Simulation summary

PET-OMat-S (machine-learned potential) gives WHfB2 (Amm2, #38) a formation enthalpy of -0.64 eV atom⁻¹.

r²SCAN predicts that RuCs2Cl5Br (I4mm, #107) (+0.75% uniaxial strain along [100]) has a density of states within about 0.2 eV of the Fermi energy of 0.552 states/eV per atom, a degree of spin polarisation around EF of -100 %, a maximum atom-resolved spin moment of 1.507 Bohr magnetons, a ΔE vs. the undeformed cell of 0.029 meV per atom and a longitudinal stress in uniaxial tension (+) or compression (−) of 0.138 GPa.

vdW-DF-C09 predicts that Bi3Ca7O2 (I4/mmm, #139) (on the lattice of Sr7Bi3O2) has a density of states within about 0.4 eV of the Fermi energy of 0.515 states/eV per atom.

r²SCAN gives ordered PbGe0.4Sn0.6 (Imm2, #44) (-1% biaxial strain in the (010) plane) a mean atomic volume of 35.5 Å³ per atom.

PET-MAD-S 1.6 (machine-learned potential) predicts that UBa2P2O10 (C2/m, #12) (+0.75% biaxial strain in the (100) plane) has a ΔE vs. the undeformed cell of 0.475 meV per atom and an average in-plane stress (tensile positive) of 0.641 GPa.

PBEsol gives CoHf4Zr (P4/mmm, #123) (+2.4% uniaxial strain along [001]) a density of states within about 0.2 eV of the Fermi energy of 1.065 states/eV per atom, a ΔE vs. the undeformed cell of 3.061 meV per atom and a longitudinal stress in uniaxial tension (+) or compression (−) of 1.956 GPa.

r²SCAN predicts that Cu4SiGeTe6 (Cm) (-2.4% biaxial strain in the (100) plane, other dimensions held) has a density of states within about 0.4 eV of the Fermi energy of 0.186 states/eV per atom, a ΔE vs. the undeformed cell of 13.68 meV per atom and an average in-plane stress (tensile positive) of -3.682 GPa.

HSE06 gives La2AgHg (Fm-3m) a Poisson's ratio from the Hill-averaged bulk and shear moduli of 0.328, an aggregate compressional wave velocity VP of 3.106 km/s, an aggregate shear-wave velocity VS of 1.572 km/s and a Debye temperature (elastic) of 170.4 K.

HSE06+D3 predicts that GaIn2TeSe2 (Cm, #8) (-1% uniaxial strain along [100]) has a longest Te bond length in the first coordination shell of 2.801 Å.

PBEsol gives Ru4Hf3N7 (C2/m, #12) (remark: without LO-TO splitting) an ω_max(Γ) of 647 cm-1.

PET-OMat-S (machine-learned potential) gives SnZn4Au5 (P4/mmm, #123) an elastic tensor component C11 of 98.78 GPa, an elastic tensor component C12 of 92.79 GPa, an elastic tensor component C13 of 91.94 GPa, an elastic tensor component C33 of 96.97 GPa and an elastic tensor component C44 of -2.83 GPa.

r²SCAN predicts that Ir3Mn (I4/mmm, #139) (spins up-up-down) has a density of states within about 0.4 eV of the Fermi energy of 0.806 states/eV per atom, a degree of spin polarisation around EF of 4.34 % and a maximum atom-resolved spin moment of 3.555 Bohr magnetons.

PBEsol gives Ni2Pd5Sb (I4/mmm, #139) a density of states within about 0.2 eV of the Fermi energy of 1.130 states/eV per atom, a degree of spin polarisation around EF of -67.30 %, a G_Hill of 56.92 GPa, a VRH Young's modulus of 155.4 GPa, an elastic tensor component C11 of 263.2 GPa and an elastic tensor component C12 of 141.4 GPa.

PET-OMat-S (machine-learned potential) predicts that SnPdU (P6/mmm, #191) has a formation enthalpy of -0.22 eV atom⁻¹.

EV93 gives V5Nb (Cmmm, #65) (-0.5% biaxial strain in the (001) plane) a density of states within about 0.2 eV of the Fermi energy of 1.681 states/eV per atom.

PBEsol gives ReCoAs2 (P63/mmc, #194) an elastic tensor component C33 of 349.5 GPa, an elastic tensor component C44 of 142.0 GPa and a Poisson's ratio from the Hill-averaged bulk and shear moduli of 0.370.

MS-B86bl predicts that Ni2CoNb3Si3 (P3m1, #156) has a density of states within about 0.2 eV of the Fermi energy of 0.496 states/eV per atom.

PBEsol gives PtCoAs (F-43m, #216) (on the lattice of CoNiAs) a density of states within about 0.2 eV of the Fermi energy of 0.659 states/eV per atom, a mean carrier speed at the Fermi energy of 3.271 10⁵ m/s and a maximum atom-resolved spin moment of 0.000 Bohr magnetons.

HSE06 predicts that BaLi4As2 (R-3m) has a formation enthalpy of -0.97 eV atom⁻¹.

r²SCAN gives anticotunnite magnesium germanide (+1.6% biaxial strain in the (001) plane, other dimensions held) a density of states within about 0.4 eV of the Fermi energy of 0.154 states/eV per atom, a ΔE vs. the undeformed cell of 4.096 meV per atom and an average in-plane stress (tensile positive) of 2.065 GPa.

r²SCAN gives ordered Mg0.25Cd0.25Zn0.5S (I-42m, #121) (+2.25% biaxial strain in the (001) plane, other dimensions held) a harmonic average of the effective mass of holes over crystal directions of 0.485 m_0, a ΔE vs. the undeformed cell of 9.091 meV per atom and an average in-plane stress (tensile positive) of 3.014 GPa.

HSE06 predicts that Mn4Ca4P4CN3 (I4mm, #107) has a density of states within about 0.4 eV of the Fermi energy of 0.238 states/eV per atom, a degree of spin polarisation around EF of -19.78 % and a maximum atom-resolved spin moment of 2.609 Bohr magnetons.

r²SCAN predicts that Mn3Zr5 (P4/mmm, #123) has an optical reflectivity at a wavelength of 589 nm of 54.35 %, an optical constant n at 589 nm of 3.972, an imaginary part of the refractive index at 589 nm of 3.176, an optical constant n at 193 nm of 1.026 and an imaginary part of the refractive index at 193 nm of 2.791.

HSE06 predicts that ordered Cd0.6Hg0.4S0.6Te0.4 (I-4m2, #119) (-1.2% uniaxial strain along [001]) has a calculated VBM–CBM gap of 0.75 eV.